{"formula": "Au3Zn4", "sg": "R-3m", "xc": "r²SCAN", "5d orbital population per Au atom (occupied states)": 9.8, "Au 5d-band center vs. EF (occupied states) [eV]": -5.24, "3d orbital population per Zn atom (occupied states)": 10, "Zn 3d-band center vs. EF (occupied states) [eV]": -7.70}
{"formula": "monoclinic BiInAl2S6", "sg": "C2/c", "xc": "r²SCAN", "magnitude of the In quadrupole coupling constant [MHz]": 211, "highest In NQR frequency [MHz]": 34.9, "EFG tensor eigenvalue Vzz for Al [×10²¹ V/m²]": -0.42, "(Vxx − Vyy)/Vzz at the Al site": 0.95, "magnitude of the Al quadrupole coupling constant [MHz]": 1.50, "highest Al NQR frequency [MHz]": 0.399}
{"formula": "calcium-ferrite-type CaCo2O4", "xc": "r²SCAN+U shifted to the HSE06 gap", "direct optical absorption onset E_onset at 1 μm⁻¹ [eV]": 3.61, "theoretical absorption edge offset above Eg [eV]": 0.05, "direct optical absorption onset E_onset at 10 μm⁻¹ [eV]": 3.98, "589 nm absorption coefficient due to k-conserving transitions [per μm]": 0.00, "ideal solar cell efficiency η (thickness L = 0.5 μm, direct absorption) [%]": 0.8}
{"formula": "hexagonal LaSc3", "sg": "P-6m2", "xc": "r²SCAN", "stiffness matrix element C11 [GPa]": 77.2, "stiffness matrix element C12 [GPa]": 29.7, "stiffness matrix element C13 [GPa]": 28.0, "stiffness matrix element C33 [GPa]": 72.5, "stiffness matrix element C44 [GPa]": 17.7}
{"formula": "hexagonal CaCuIn", "sg": "P-62m", "xc": "r²SCAN", "average volume of calcium atoms by Bader partitioning [Å3]": 14.5, "average volume of copper atoms by Bader partitioning [Å3]": 23.3, "average volume of indium atoms by Bader partitioning [Å3]": 28.2}
{"formula": "orthorhombic SrPdZn2", "sg": "Cmcm", "xc": "r²SCAN", "imaginary dielectric function ε2 (interband only) at 0.5 eV": 66, "imaginary dielectric function ε2 (interband only) at 0.75 eV": 53, "imaginary dielectric function ε2 (interband only) at 1 eV": 30, "imaginary dielectric function ε2 (interband only) at 1.25 eV": 28, "imaginary dielectric function ε2 (interband only) at 1.5 eV": 20, "imaginary dielectric function ε2 (interband only) at 2 eV": 10}
{"formula": "monoclinic Ba2V2Te2O11", "sg": "P21/m", "xc": "r²SCAN", "effective electron mass in the b direction [m₀]": 8.2, "electron effective mass along a [m₀]": 14}
{"formula": "monoclinic Ag3MnBr8", "sg": "C2/m", "xc": "r²SCAN+U+rVV10", "Ag 4d PDOS at EF (states/eV/Ag atom)": 0.47, "Mn 3d PDOS at EF (states/eV/Mn atom)": 0.071, "Br 4p PDOS at EF (states/eV/Br atom)": 0.49}
{"formula": "monoclinic Ca2Zn2Ga", "sg": "C2/m", "xc": "r²SCAN", "average volume of calcium atoms by Bader partitioning [Å3]": 15.7, "average volume of zinc atoms by Bader partitioning [Å3]": 28.3, "average volume of gallium atoms by Bader partitioning [Å3]": 26.8}
{"formula": "tetragonal La2TaIr4Si3", "sg": "P-4m2", "xc": "r²SCAN", "theoretical SOC-corrected band gap [eV]": 0.00}
{"formula": "orthorhombic Na3POS3", "sg": "Cmc21", "xc": "r²SCAN", "average volume of sodium atoms by Bader partitioning [Å3]": 9.5, "average volume of phosphorus atoms by Bader partitioning [Å3]": 8.0, "average volume of oxygen atoms by Bader partitioning [Å3]": 17.9, "average volume of sulfur atoms by Bader partitioning [Å3]": 35.9}
{"formula": "orthorhombic Rb2LiCaI5", "sg": "Cmc21", "xc": "r²SCAN+rVV10", "magnitude of the Ca quadrupole coupling constant [MHz]": 1.34, "highest Ca NQR frequency [MHz]": 0.276}
{"formula": "tetragonal Sc4In3Ga", "sg": "P4/mmm", "xc": "r²SCAN", "Sc 3d PDOS at EF (states/eV/Sc atom)": 0.82, "In 5s PDOS at EF (states/eV/In atom)": 0.019, "In 5p PDOS at EF (states/eV/In atom)": 0.19, "Ga 4s PDOS at EF (states/eV/Ga atom)": 0.032, "Ga 4p PDOS at EF (states/eV/Ga atom)": 0.18}
{"formula": "trigonal CsSrSmBr6", "sg": "P-31c", "xc": "r²SCAN+rVV10", "remark": "4f levels left out", "ΔE_hull [meV/atom]": 63, "density ρ [g/cm^3]": 3.74}
{"formula": "triclinic MgTi4O8", "sg": "P1", "xc": "r²SCAN+U shifted to the HSE06 gap", "long-wavelength refractive index": 2.38, "clamped-ion dielectric permittivity ε(∞)": 5.64, "n(589 nm)": 2.21, "long-wavelength refractive-index anisotropy": 0.326, "birefringence at 589 nm": 1.350, "direct optical absorption onset E_onset at 1 μm⁻¹ [eV]": 1.57}
{"formula": "YNi2CuGa4", "sg": "R-3m", "xc": "r²SCAN", "enthalpy of formation [eV per atom]": -0.4}
{"formula": "monoclinic Ti5Rh6In", "sg": "P2/m", "xc": "r²SCAN", "5p orbital population per In atom (occupied states)": 2.5, "In 5p-band center vs. EF (occupied states) [eV]": -3.65}
{"formula": "Zr2Fe3Sn", "sg": "P63/mmc", "xc": "r²SCAN", "local magnetic moment on Zr [μB]": -0.72, "local magnetic moment on Fe [μB]": 2.49}
{"formula": "Tl2AgHgCl6", "sg": "C2/m", "xc": "r²SCAN+rVV10", "ΔE_hull [meV/atom]": 42, "cohesive energy Ec [eV per atom]": 2.58, "density ρ [g/cm^3]": 5.61, "formation energy with SOC [eV per atom]": -0.888}
{"formula": "tetragonal YAg8Zn4", "sg": "I4/mmm", "xc": "r²SCAN", "enthalpy of formation [eV per atom]": -0.1}
{"formula": "monoclinic Ag2MgCl6", "sg": "P21/c", "xc": "r²SCAN+rVV10 shifted to the HSE06 gap", "theoretical absorption edge offset above Eg [eV]": 0.00, "direct optical absorption onset E_onset at 10 μm⁻¹ [eV]": 1.41, "589 nm absorption coefficient due to k-conserving transitions [per μm]": 34, "ideal solar cell efficiency η (thickness L = 0.5 μm, direct absorption) [%]": 33.5}
{"formula": "HfNbMoZn", "sg": "P4mm", "xc": "r²SCAN", "shortest Nb–Mo bond length [Å]": 2.75, "shortest Nb–Zn bond length [Å]": 2.81, "shortest Hf–Mo bond length [Å]": 2.86}
{"formula": "orthorhombic Eu2BiVO6", "sg": "Cmc21", "xc": "r²SCAN", "local magnetic moment on Eu [μB]": 6.54, "local magnetic moment on V [μB]": 0.37}
{"formula": "monoclinic Ca2YTaO6", "sg": "Pc", "xc": "r²SCAN", "ΔE_hull [meV/atom]": 15, "cohesive energy Ec [eV per atom]": 6.79, "density ρ [g/cm^3]": 5.68, "formation energy with SOC [eV per atom]": -3.458}
{"formula": "orthorhombic La3AlTe6", "sg": "Cmc21", "xc": "r²SCAN+rVV10", "5d orbital population per La atom (occupied states)": 1.8, "4f orbital population per La atom (occupied states)": 0.2, "VBM-referenced center of mass of the occupied La 4f partial DOS [eV]": -1.04, "3p orbital population per Al atom (occupied states)": 1.8, "5s orbital population per Te atom (occupied states)": 1.7, "VBM-referenced center of mass of the occupied Te 5s partial DOS [eV]": -10.25}
{"formula": "hexagonal Mn4Te3Se", "sg": "P-6m2", "xc": "r²SCAN", "splitting between the top valence band and the next same-spin band [eV]": 0.00}
{"formula": "triclinic Ca2MoN3", "sg": "P-1", "xc": "r²SCAN", "hole eff. mass (11° from bc-plane normal) [m₀]": 1.1, "mh* (17° from b) [m₀]": 2.4, "hole effective mass at 18° from [01−1] [m₀]": 8.1}
{"formula": "orthorhombic Sr3MgGeN4", "sg": "Pnna", "xc": "r²SCAN", "magnitude of the Ge quadrupole coupling constant [MHz]": 17.4, "highest Ge NQR frequency [MHz]": 2.83}
{"formula": "cubic Cs2PbMnF6", "sg": "Fm-3m", "xc": "r²SCAN+U", "Néel temperature [K]": 4.0, "TMF [K]": 5.4, "Weiss temperature θW [K]": -5.5, "bandwidth of the spin-wave dispersion [meV]": 0.56}
{"formula": "orthorhombic AgBi2F11", "sg": "Ibam", "xc": "r²SCAN", "imaginary dielectric function ε2 (interband only) at 0.5 eV": 4.1, "imaginary dielectric function ε2 (interband only) at 0.75 eV": 3.7, "imaginary dielectric function ε2 (interband only) at 1 eV": 4.3, "imaginary dielectric function ε2 (interband only) at 1.25 eV": 4.0, "imaginary dielectric function ε2 (interband only) at 1.5 eV": 3.1, "imaginary dielectric function ε2 (interband only) at 2 eV": 2.8}
{"formula": "MnPd2Ag", "sg": "P4/mmm", "xc": "r²SCAN", "magnetic moment per atom [μ_B/atom]": 0.0}
{"formula": "Li3Y3ZrTe8", "sg": "R-3m", "xc": "r²SCAN+rVV10", "shortest Zr–Te bond length [Å]": 2.95, "shortest Li–Te bond length [Å]": 3.00, "shortest Y–Te bond length [Å]": 3.06}